Computed values

compound; symmetry; case; method; remark; result
the gas-phase reaction InMe2(nPr) → InMe2 + nPr; -; -; CCSD(T)//PBE0-D3(BJ); not checked against measurements; enthalpy of bond dissociation at 298 K 252.4 kJ/mol
*SiHBr3 → *SiHBr2 + *Br on t-MoSi2(112) (tetragonal phase, Si-terminated); -; -; harmonic transition-state theory on RPBE//rev-vdW-DF2; -; "log10 k_b (s⁻¹ per site, unit coverages) at 300 °C -4.4; base-10 logarithm of the reactive sticking coefficient at 300 °C -11.4"
Y2Ni2Sn; Immm, No. 71; r2SCAN-relaxed structure, a < b < c; GGA-PBEsol; -; Sharvin conductance per unit area through the (111) plane 0.499 ×10¹⁵ S/m²
amorphous In-Ga-Zn oxide (In:Ga:Zn = 3:1:2); -; "O atom (bonded to 3 In and 1 Ga; 3.18 Å from the defect) at an O vacancy holding one H (charge -1; as H on metal; the missing O was bonded to 1 In, 1 Ga and 2 Zn; nearest metals Zn at 1.9 Å, Ga at 1.9 Å, Zn at 2.4 Å, In at 3.2 Å and Ga at 3.4 Å)"; r2SCAN meta-GGA; "not checked against measurements; a learned potential made the glass; it may ionize in a larger cell; metals trap two of the electrons, and in HSE06 such forms are almost never as stable as charge +1; without the cell's charged background, about 0.2 eV higher per unit of positive charge; with the core hole its sign may differ"; "initial-state O 1s core-level binding energy shift relative to the O average in the defect-free film 0.25 eV; initial-state oxygen 1s core-electron binding energy minus that of the same atom without the defect -0.07 eV"
4H-silicon carbide; -; Hf replacing C, 4H phase, hexagonal carbon site, charge state 0, Hf displaced on relaxation as in a vacancy-interstitial pair, averaged over crystal directions; HSE06 (partly with r²SCAN force constants) + T-matrix and Boltzmann transport; "the same calculation in r2SCAN missed its lab check; from a small supercell, whose images affect the defect strongly"; "lattice thermal conductivity at 300 K for a defect concentration of 1 × 10¹⁷ cm⁻³ 465 W m⁻¹ K⁻¹; 300 K lattice thermal conductivity at a defect density of 1E18 cm-3 422 W m⁻¹ K⁻¹; phonon thermal conductivity at 300 K and a defect density of 1 × 10¹⁹ cm⁻³ 277 W m⁻¹ K⁻¹; κ_L at 300 K with 1 × 10²⁰ defects/cm³ 103 W m⁻¹ K⁻¹"
a shorted capacitor of polar (Pca21) Hf0.5Zr0.5O2 (111) between Rh(111) electrodes; -; 6 cation planes thick, ordered alloy, fcc Rh strained to fit the film, abrupt single-domain model, polarization counted from cubic fluorite, polarized from bottom to top, with one O vacancy just above cation plane 5 from the bottom (by its place in the cubic fluorite), on a site that is threefold in the bulk, one per 45 Å², neutral cell; r²SCAN+rVV10; "not checked against measurements; the defect is spread over several sites"; "nearest Zr-to-vacancy distance (relaxed) 2.00 Å; nearest O-to-vacancy distance (relaxed) 1.47 Å; nearest Hf-to-vacancy distance (relaxed) 2.28 Å"
SiCl4 on the Si/Ti-terminated C54 TiSi2(131) surface (a < b < c setting); -; -; rev-vdW-DF2; -; "ΔZPE_ads 0.01 eV; net adsorbate charge (Bader partitioning of the electron density) -0.12 e; ΔΦ (after minus before adsorption) at one adsorbate per 1.11 nm² -0.54 eV; highest harmonic wavenumber of the adsorbate 606 cm-1"
clean Ru(0001); -; "reaction MoO2Cl2 → MoO2Cl* + Cl* at a full inhibitor layer of acetic acid (bound by AcOH → C2H3O2* + ½ H2; 7.6 per nm²), 1.57 nm² slab cell, gas phase at 10 Pa"; transition-state theory on rev-vdW-DF2//r²SCAN+rVV10; "not checked against measurements; the inhibitors move aside, over an unknown barrier; with estimated vibrations"; lg(k_rev/s⁻¹), T = 400 °C 7.8
a free-standing (112) film of 6 cation layers cut from anatase (I41/amd) TiO2; -; with 1 HF taken up on each face per 29 Å² cell; r²SCAN+rVV10; not checked against measurements; "⟨d(F–cation)⟩ for surface F bound to 1 cation 1.84 Å; average net Bader charge of F with 1 cation neighbor at the surface -0.69 e; ⟨M–O⟩ bond length of 2-coordinated surface O atoms 1.83 Å; avg. Bader charge of surface O (CN = 2) -1.03 e; ⟨M–O⟩ bond length of 3-coordinated surface O atoms 1.96 Å; avg. Bader charge of surface O (CN = 3) -1.15 e"
amorphous Ga2O3; -; one H2 molecule, at one cell's bottleneck, in a ring of 5 Ga and 5 O atoms, centred 1.83 Å from the nearest atom of the undisturbed glass, closest contact H to O 1.72 Å; transition-state theory on r²SCAN+rVV10; "not checked against measurements; a learned potential made the glass; bonds of the glass change; for the intact gas, which may also react with the glass; uncertain by an order of magnitude or more; a real film may be far more permeable"; "decimal logarithm of the permeability P (mol m⁻¹ s⁻¹ Pa⁻¹) of that simulation cell in the dilute-gas limit at 25 °C -43.8; decimal logarithm of the permeability P (mol m⁻¹ s⁻¹ Pa⁻¹) of that simulation cell in the dilute-gas limit at 200 °C -32.7; decimal logarithm of the permeability P (mol m⁻¹ s⁻¹ Pa⁻¹) of that simulation cell in the dilute-gas limit at 400 °C -27.2"
two-atom system of uncharged B and Ar in free space; -; most stable electronic state found; scalar-relativistic r²SCAN; -; "highest occupied molecular orbital energy at a separation of 2.2 Å -4.04 eV; highest occupied molecular orbital energy at a separation of 2.4 Å -4.19 eV; highest occupied molecular orbital energy at a separation of 2.6 Å -4.32 eV; highest occupied molecular orbital energy at a separation of 2.8 Å -4.41 eV; highest occupied molecular orbital energy at a separation of 3 Å -4.48 eV"
interstitial hydrogen in amorphous indium gallium zinc oxide (In:Ga:Zn = 1:3:2); -; defect charge +1, OH group bound through O to two Zn (2.04, 2.36 Å) and one In (2.13 Å), next-nearest O at 2.23 Å from H; r2SCAN meta-GGA; "a learned potential made the glass; this method's wavenumbers just missed their lab check"; "harmonic O-H stretching frequency 3644 cm-1; O-H bond length 0.971 Å; q_Bader(H) 0.58 e"
MoCl5* → MoCl4* + Cl* on the Si-terminated Mo5Si3(110) surface; -; -; optB88-vdW//rev-vdW-DF2; "this method puts whole depositions too far uphill; a bond is so stretched that an adsorbate may be little more than its pieces"; ΔE_rxn (species adsorbed separately) -1.16 eV
Cu2O(100) with 5.6 bridging OH per 100 Å² (model for the native oxide on copper); -; "reaction C5H7O2* + H2 → Hacac + H* at a full inhibitor layer of acetylacetone (enol) (bound by Hacac + OH* → C5H7O2* + H2O; 2.8 per nm²), in-plane cell area 1.43 nm²"; HSE06-D3(BJ)//r²SCAN+rVV10; r2SCAN+rVV10 missed its lab check on layers' densities and losses; "energy of the adsorbed products relative to the separated reactants -0.15 eV; overall energy change of reaction from isolated reactants to isolated products 0.48 eV; reaction energy for desorption of the gaseous product 0.63 eV"
the gas-phase dissociation SnHCl3 → SnHCl2 + Cl; -; -; r²SCAN-D4//ωB97X-D3(BJ); not checked against measurements; BDE at 0 K 3.66 eV
reaction Si(SiH3)2(OH)-SiH3 + HF2⁻ (Si-Si cleavage, aqueous, Si cluster model); -; 1 M etchant, 3 more waters treated explicitly, associative channel, distinct from the lowest-lying path found; ωB97M-V/SMD//B3LYP-D4; this method missed its lab check; activation free energy at 25 °C (largest rise from the reactants or any earlier minimum) 77.7 kJ/mol
Cu(acac)2 adsorbed on Al-terminated θ-CuAl2(001) precovered with 2.7 C2H5 per nm²; -; 1.83 nm² cell, acac: acetylacetonate; r²SCAN+rVV10//rev-vdW-DF2; "the same calculation in rev-vdW-DF2 missed its lab check on clean surfaces; the surface itself rearranges; a bond is so stretched that an adsorbate may be little more than its pieces; it may split as it lands"; "adsorption energy E_ads (negative = bound) -4.64 eV; ΔΔE_ads vs. clean surface (positive = weaker binding) -0.15 eV"
two-atom system of uncharged Kr and Ta in free space; -; lowest state found, referenced to the free atoms; scalar-relativistic r²SCAN; "not checked against measurements; lacks spin-orbit coupling, which matters here"; "pair potential V(r) at r = 1.8 Å 9.146 eV; pair potential V(r) at r = 2 Å 4.088 eV; pair potential V(r) at r = 2.2 Å 1.791 eV; pair potential V(r) at r = 2.4 Å 0.796 eV; pair potential V(r) at r = 2.6 Å 0.397 eV; pair potential V(r) at r = 2.8 Å 0.204 eV"
TiBr4 on Si(100)-(2×1) with each dimer atom capped by a single Cl; -; molecular adsorption, coverage 0.85 nm⁻²; r²SCAN+rVV10; -; "energy cost of deforming the surface to its adsorbed geometry 0.00 eV; adsorbate contribution to the deformation energy 0.00 eV; E_int between the deformed adsorbate and surface -0.36 eV; ΔE_c,nl on adsorption (nonlocal dispersion term) -0.27 eV; change in zero-point vibrational energy on adsorption 0.01 eV; highest harmonic vibrational frequency of the adsorbate 396 cm-1"
Zr7As4; C2/m, No. 12; r2SCAN-relaxed structure, b < c < a; HSE06 + Boltzmann transport with a constant mean free path; not checked against measurements; "three-axis average of the transverse orbital MR at a field-mean free path product of 100 T nm 4.0 %; three-axis average of the transverse orbital MR at a field-mean free path product of 1000 T nm 88 %; orbital Δρ/ρ (B ∥ I, three-axis average, Bℓ = 100 T nm) 2.2 %; orbital Δρ/ρ (B ∥ I, three-axis average, Bℓ = 1000 T nm) 41 %"
two-atom system of uncharged Ne and Xe in free space; -; lowest-lying state found, classical elastic scattering, repulsive part of the interaction, Xe initially at rest, vs. Ne lab kinetic energy; scalar-relativistic r²SCAN; this method missed its lab check on noble gases' repulsion below 80 eV; "nuclear contribution to the stopping cross section at 115 eV 96.3 eV Å²; nuclear contribution to the stopping cross section at 346 eV 173 eV Å²; nuclear contribution to the stopping cross section at 1154 eV 283 eV Å²; nuclear contribution to the stopping cross section at 3461 eV 395 eV Å²"
alpha-TeO2; P41212; Sc on Te's site; r2SCAN meta-GGA; this charge state isn't settled; "Sc–O nearest-neighbour bond length for charge +2 2.08 Å; Δr(Sc) from the lattice site, q = +2 0.74 Å; Sc–O nearest-neighbour bond length for charge -1 1.94 Å; Δr(Sc) from the lattice site, q = -1 0.10 Å"
clean TiN(100); -; reaction Ru(PhEt)(Et-chd) → Ru(PhEt)* + Et-chd* (Ru(PhEt)(Et-chd) = (1-ethyl-1,4-cyclohexadiene)(ethylbenzene)ruthenium), in-plane cell area 1.16 nm²; rev-vdW-DF2//r²SCAN+rVV10; "r2SCAN+rVV10 missed its lab check on barriers; a lower path may exist; crowded by its periodic images; other bonds change too; the saddle may be that of another motion"; apparent activation energy relative to the separated reactants 0.39 eV
a-InGaZnO4 (low density, 4.75 g/cc); -; "O atom (bonded to 1 In, 1 Ga and 1 Zn; 3.92 Å from the defect) at interstitial H (charge +1; as a hydroxyl; nearest metals Zn at 2.5 Å, In at 2.6 Å, Zn at 2.6 Å, In at 2.8 Å and In at 3.0 Å)"; HSE06 on r²SCAN geometries; "such values missed their lab check; a learned potential made the glass"; ¹⁷O quadrupolar coupling constant C_Q 3.90 MHz